Computed values

formula & space group & theory & average Mg-site bond length (first coordination sphere) [Å] \\
\hline
Mg$_3$PBrI$_2$ & Pm & r2SCAN & 2.635 \\
Cd2Mg4SOTe4 & C2 & r2SCAN & 2.612 \\